DFT results

1. Mn2RhIr9 in P4/mmm: DFT-r2SCAN Mn spin moment magnitude (with SOC) 3.41 μB
2. Ba3 Bi1 Sb1 in P2₁/c: r2SCAN+rVV10 electron DOS effective mass 0.25 m_e, effective density of states for electrons at T = 300 K 3.1e+18 cm^-3, CB1–CB2 separation 0.20 eV, effective mass of holes 2.0 m_e, hole density-of-states effective mass 3.6 m_e, effective DOS N_v (T = 300 K) 1.7e+20 cm^-3
3. Ir2 Rh1 Zn5 in I4/mmm: DFT-r2SCAN zz component of the Rh electric-field-gradient tensor in its principal axis system 5.62 ×10²¹ V/m², η_Q(Rh) 0.00
4. Ba2 Eu1 O6 Pt1 in Fm3̄m: DFT-r2SCAN total magnetic moment per atom 0.50 μB/atom
5. C₇H₇CaNO₆ in C2/c: DFT-HSE06 calculated minimum direct band gap 5.05 eV, calculated band gap including spin-orbit coupling 5.03 eV
6. Ca2U2O7 in P-1: DFT-HSE06 calculated minimum direct band gap 2.82 eV
7. spinel CdSc₂Se₄: r2SCAN+rVV10 B_0 67 GPa
8. Ag4 In4 La3 in Immm: DFT-r2SCAN zz component of the In electric-field-gradient tensor in its principal axis system 5.83 ×10²¹ V/m², η_Q(In) 0.81, abs(C_Q) for In 109 MHz, maximum indium nuclear quadrupole resonance (NQR) frequency 17.1 MHz